{"formula": "MgSiH2F8", "sg": "No. 2", "case": "orbitals: F H Mg Si", "xc": "r2SCAN+rVV10", "Si p-orbital character of the CBM in the freestanding monolayer [%]": 0.0}